At the r²SCAN+rVV10 level, a neutral Bi atom on Si's site in clean 2×1 Si(001) with all top-layer sites occupied by germanium (slab model with a 2.36 nm² lateral cell) (remark: this method missed its lab check; may include the trapping of the dopant's carrier; the reference's carrier lies at the surface, so it depends on that one's depth) shows a ΔE_seg (L9 → L2), <0 favourable of -0.93 eV, an energy change on moving the atom from the ninth to the third layer, between dimer rows of -0.46 eV, a segregation energy from the ninth to the third atomic layer (under a dimer row), negative if favourable of -0.24 eV, a layer-9-to-layer-4 segregation energy, inter-row position, negative values favour segregation of -0.41 eV, an E_seg, 9th → 4th layer, under a dimer row (negative if favorable) of -0.25 eV and an E_seg(9→6), negative = favourable of -0.14 eV. According to HSE06-D3(BJ)//r²SCAN+rVV10, a neutral N atom on Si's site in biaxially strained (−3.0%) clean Si(001)-(2×1) (slab model with a 2.22 nm² lateral cell) (remark: r2SCAN+rVV10 missed its lab check; includes a rearrangement of the surface; its electronic state is in doubt; the dopant has lost some of that site's bonds) has a ΔE_seg (L9 → L2), <0 favourable of -0.86 eV. At the RPBE//r²SCAN+rVV10 level, a neutral Te atom on Si's site in biaxially strained (−1.5%) clean Si(001)-(2×1) (slab model with a 2.29 nm² lateral cell) (remark: r2SCAN+rVV10 missed its lab check; may include the trapping of the dopant's carrier) shows a ΔE_seg (L9 → L2), <0 favourable of -1.27 eV and an energy change on moving the atom from the ninth to the third layer, between dimer rows of -0.59 eV.